DFT results

Mn4GaAl (space group No. 65), (100)-oriented surface, 5.8 Å film | HSE | DOS near EF (about ±0.2 eV): 0.308 states/eV per atom | maximum atom-resolved spin moment: 3.954 μ_B
MgZr2 (space group No. 12) | HSE | DOS near EF (about ±0.2 eV): 0.367 states/eV per atom | average band velocity magnitude at EF: 5.666 10⁵ m/s
ZrW4Mo5 (space group No. 123), (110)-oriented surface, 8.9 Å film | GGA-PBEsol | DOS near EF (about ±0.2 eV): 0.777 states/eV per atom
YAg2In (space group No. 225), (110)-oriented surface, 7.3 Å film | LDA | DOS near EF (about ±0.2 eV): 0.650 states/eV per atom
CaLaCo4P4 (space group P4/mmm) | vdW-DF-C09 | DOS near EF (about ±0.2 eV): 0.656 states/eV per atom | degree of spin polarisation around EF: 11.81 % | maximum atom-resolved spin moment: 0.495 μ_B
Au2Ga2Sb (space group No. 194), (0001)-oriented surface, 6.4 Å film | r²SCAN | DOS near EF (about ±0.2 eV): 0.363 states/eV per atom
IrIn2O6 (space group No. 58), (001)-oriented surface, 8.7 Å film | optB88-vdW | DOS near EF (about ±0.2 eV): 0.517 states/eV per atom
PtPd8 (space group No. 139), (001)-oriented surface, 7.8 Å film | HSE | DOS near EF (about ±0.2 eV): 1.118 states/eV per atom
Au5AgZn4 (space group No. 123) | r²SCAN | DOS near EF (about ±0.2 eV): 0.240 states/eV per atom
In3Sn (space group No. 221) | r²SCAN-L (remark: doubtful) | DOS near EF (about ±0.2 eV): 0.407 states/eV per atom | average band velocity magnitude at EF: 11.25 10⁵ m/s
Mg4Ag3Sn (space group No. 166), (11-20)-oriented surface, 4.7 Å film | r²SCAN | DOS near EF (about ±0.2 eV): 0.321 states/eV per atom
MgRhZn, (001) surface slab, about 14 Å thick (on the ordered crystal's own axes), with Cd for the outermost Mg | HSE | DOS near EF (about ±0.2 eV): 0.310 states/eV per atom
HfTi2Al2 (space group No. 127), (100)-oriented surface, 14.7 Å film | mBEEF | DOS near EF (about ±0.2 eV): 1.061 states/eV per atom
MgPt2In (space group No. 139) | GGA-PBEsol | DOS near EF (about ±0.2 eV): 0.238 states/eV per atom | average band velocity magnitude at EF: 10.30 10⁵ m/s | Hill shear modulus: 62.37 GPa | aggregate Young's modulus Y (VRH): 165.3 GPa | elastic modulus C11: 219.0 GPa | elastic modulus C12: 111.2 GPa
CoNi (space group No. 187), (11-20)-oriented surface, 7.4 Å film | GGA-PBEsol | DOS near EF (about ±0.2 eV): 1.361 states/eV per atom | degree of spin polarisation around EF: -81.40 % | maximum atom-resolved spin moment: 1.963 μ_B
SrMgPd, (100) surface slab, about 8 Å thick | HISS | DOS near EF (about ±0.2 eV): 0.367 states/eV per atom
hcp Ba (space group No. 194), (0001)-oriented surface, 10.7 Å film | r²SCAN | DOS near EF (about ±0.2 eV): 2.126 states/eV per atom
MoNiCu2 (space group No. 99), (110)-oriented surface, 9.1 Å film | HSE | DOS near EF (about ±0.2 eV): 0.510 states/eV per atom
LaRu2Sb2 (space group No. 139) | GGA-PBEsol | DOS near EF (about ±0.2 eV): 0.513 states/eV per atom | Hill shear modulus: 54.98 GPa | aggregate Young's modulus Y (VRH): 143.5 GPa | elastic modulus C11: 187.8 GPa | elastic modulus C12: 105.8 GPa | elastic modulus C13: 84.43 GPa
YScRuAg (space group No. 99), (110)-oriented surface, 11.7 Å film | HSE12s+SOC | DOS near EF (about ±0.2 eV): 0.603 states/eV per atom
AgCu2Sn4, (10-11) surface slab, about 7 Å thick (on the ordered crystal's own axes), with Al for the outermost Sn | LDA | DOS near EF (about ±0.2 eV): 0.334 states/eV per atom
YCuSb2 (space group No. 129), (100)-oriented surface, 4.3 Å film | GGA-PBEsol | DOS near EF (about ±0.2 eV): 0.377 states/eV per atom
CaIrP (space group P213), (001) surface, 12.3 Å film | GGA-PBEsol | DOS near EF (about ±0.2 eV): 0.497 states/eV per atom
NbV4Fe5 (space group No. 123), (110)-oriented surface, 5.9 Å film | GGA-PBEsol | DOS near EF (about ±0.2 eV): 0.934 states/eV per atom
Hf2PbC MAX phase, (11-20)-oriented surface, 8.3 Å film | r²SCAN+rVV10+SOC | DOS near EF (about ±0.2 eV): 0.456 states/eV per atom
Pt5Al (space group No. 189), (10-10)-oriented surface, 12.4 Å film | TASK | DOS near EF (about ±0.2 eV): 0.910 states/eV per atom
NbW (space group Fd-3m), (111) surface, 18.5 Å film | GGA-PBEsol | DOS near EF (about ±0.2 eV): 0.749 states/eV per atom
Ge2SbTe4 (space group No. 12) | r²SCAN | DOS near EF (about ±0.2 eV): 0.396 states/eV per atom
Ba2NiO4 (space group I4/mmm), (001) surface, 19.3 Å film | GGA-PBEsol | DOS near EF (about ±0.2 eV): 0.995 states/eV per atom
Ti2Nb2CN3 (space group P4mm) | r²SCAN | DOS near EF (about ±0.2 eV): 0.406 states/eV per atom
RuRhNi2 (space group No. 119), (100)-oriented surface, 3.6 Å film | BLYP | DOS near EF (about ±0.2 eV): 1.803 states/eV per atom
Mg2NbPd3 (space group No. 123), (101)-oriented surface, 14.1 Å film | HSE | DOS near EF (about ±0.2 eV): 0.431 states/eV per atom